{"formula": "Pt₄Pd₃ intermetallic", "sg": "Immm, orthorhombic", "case": "neutral point defect V_Pt (next to 5 Pd and 7 Pt), Pd-rich case, periodic cell with 35 atoms", "xc": "SevenNet-l3i5 (machine-learned potential)", "formation enthalpy [eV]": 0.80}